compound  case  method  remark  adsorption energy E_ads (negative = exothermic) [eV]
N₂H₄ on a TiN(111) slab whose next N layer is fully exchanged for O  coverage 1.08 per nm², intact  r²SCAN+rVV10  not checked against measurements; an idealized termination  -0.99
TaCl₅ adsorbed on the hydroxylated monoclinic HfO₂ (1̄11) surface (2.3 terminal OH/nm² and 2.3 bridging OH/nm²)  coverage 0.76 per nm², intact  RPBE-D3//r²SCAN+rVV10  not checked against measurements; a bond of the surface opens  -2.43